Simulation summary

According to PBE, BaSrHf2O6 (P4/mmm) (remark: doubtful: it includes the strain energy of another functional's geometry) has a formation energy of -3.43 eV atom⁻¹.
According to PW91, ordered Sn0.5Ge0.25Si0.25 (Pmm2, #25) has a formation energy of 0.12 eV atom⁻¹.
At the r2SCAN level, HfNb3O8 (Immm) shows a formation energy of -3.02 eV atom⁻¹.
At the PBEsol level, Li2TaNbO6 (R3) shows a formation energy of -2.67 eV atom⁻¹.
At the PBE level, CuIn2Sn2 intermetallic (C2/c, #15) (remark: doubtful: it includes the strain energy of another functional's geometry) shows a formation energy of 0.03 eV atom⁻¹.
At the PBE level, barium lead tin oxide (Ba2PbSn3O9) (P4/mmm, #123) shows a formation energy of -1.91 eV atom⁻¹.
According to LDA, Cu2Al2SSe3 (C2, #5) has a formation energy of -0.70 eV atom⁻¹.
According to PBE, lead zinc telluride (PbZnTe2) (P3m1, #156) has a formation energy of -0.32 eV atom⁻¹.
At the SevenNet-0 (machine-learned potential) level, hafnium zirconium niobium nitride (HfZrNbN3) (P3m1, #156) shows a formation energy of -1.49 eV atom⁻¹.
At the PBEsol level, KMgLaH6 (P3m1) shows a formation energy of -0.38 eV atom⁻¹.
At the PBE+D3(BJ) level, molybdenum vanadium sulfide (MoVS4) (P-3m1, #164) shows a formation energy of -1.01 eV atom⁻¹.
According to PBEsol, ZrGeSi2O8 (P1, #1) has a formation energy of -2.64 eV atom⁻¹.
According to r2SCAN, cobalt nickel boride (CoNiB2) (P4/mmm, #123) (remark: doubtful: it includes the strain energy of another functional's geometry) has a formation energy of 0.08 eV atom⁻¹.
At the PBE+U level, barium scandium nickel oxide (Ba2Sc2NiO6) (I4mm, #107) shows a formation energy of -3.06 eV atom⁻¹.
At the PBE level, yttrium iron oxide (YFeO3) (Pm-3m, #221) shows a formation energy of -2.19 eV atom⁻¹.
According to MACE-MPA-0 (machine-learned potential), Sr2TiSnO6 (Fm-3m) has a formation energy of -2.82 eV atom⁻¹.